Simulation summary

Q: What does r²SCAN give for Na on Mg's site next to interstitial H in MgO (space group Fm-3m) (charge 0, atom: Na with 1 H at 1.79 Å and 6 O at 2.09 to 2.35 Å, part of the defect)?
A: The ground-state Bader charge of Na is 0.81 e.

Q: What does r²SCAN give for Na_Al in cubic rhodium aluminide (space group Pm-3m, cubic)?
A: The Bader charge on Na is 0.75 e, the local magnetic moment on Na is 0 μ_B, the relaxation volume is 2.7 Å3, the d_min(Na-Rh) is 2.66 Å and the d_min(Na-Al) is 2.96 Å.